orthorhombic V₂AlZn₅ (C222)
functional: HSE12s
total magnetic moment per atom: 0.63 Bohr magnetons per atom

monoclinic InAl₃P₂Sb₂ (Cm), +2% biaxial strain in the (001) plane
functional: DFT-HSE06
V/N: 26.4 Å³/atom

tetragonal GaAl₂Sb₃ (I4̄m2), at 0.5 GPa
functional: DFT-PBEsol
softest optical mode frequency at q = 0 (negative if unstable): 54.31 cm^-1
Tr(κ_L)/3 at 300 K: 31.14 W m-1 K-1
in-plane (⊥ c) lattice thermal conductivity at 300 K: 32.45 W m-1 K-1
isotropic average of the lattice thermal conductivity tensor at 300 K in the absence of isotopic disorder: 31.77 W m-1 K-1

NbCoMo4 (Cmm2), +2.4% biaxial strain in the (001) plane, other dimensions held
functional: rVV10
calculated electronic band gap: 0.00 eV

rhombohedral CdGa₄Bi₄Se (R3m)
functional: PET-OMat-S+D3(BJ) (machine-learned potential)
bulk elastic modulus: 41 GPa

trigonal NaSrTlCl₆ (P312)
functional: DFT-HSE06
calculated lowest direct bandgap: 3.409 eV

trigonal HfSnS₄ (P3̄m1), +1% biaxial strain in the (0001) plane
functional: PBEsol on HSE06 bands+SOC
direction-averaged μ_e at 300 K: 52.38 cm²/Vs
average in-plane electron mobility at 300 K (strain plane): 61.55 cm²/Vs
out-of-plane component of the electron mobility μ_n under in-plane strain (300 K): 34.04 cm²/Vs
isotropically averaged hole mobility (T = 300 K): 14.77 cm²/Vs
mean in-plane hole mobility at 300 K (plane of strain): 6.278 cm²/Vs

CS2 (Cmce), at 3 GPa
functional: B3PW91
calculated electronic band gap: 3.68 eV

tetragonal LaPtGe₃ (I4mm)
functional: WC
remark: doubtful: it includes the strain energy of another functional's geometry
formation enthalpy: -0.80 eV/atom

CaYIrRh3 (R3m), +1.2% shear strain between [0001] and [1-100]
functional: mBEEF
D(E) averaged from about 0.2 eV below to about 0.2 eV above E_F: 0.783 states/eV per atom
E_strain: 0.469 meV per atom
shear stress: 0.693 GPa

tetragonal LaSn₂Sb (P4/mmm)
functional: MACE-MPA-0 (machine-learned potential)
softest optical mode frequency at q = 0 (negative if unstable): 56.66 cm^-1

In2GaNSb2 (P-4m2)
functional: DFT-r2SCAN
V/N: 25.5 Å³/atom